Calculated properties

## Ti4MoN5 (C2/m), neutral N vacancy (next to 2 Mo and 4 Ti), 30-atom cell, from the pure elements
DFT-PBEsol results
defect formation energy: 1.87 eV

## AlGa₄As₅ (No. 8), neutral Va_As center (site 5 of 5), 30-atom host supercell, chemical potentials taken from the elemental phases
DFT (LDA) results
remark: doubtful: it includes the strain energy of another functional's geometry
defect formation energy: 3.89 eV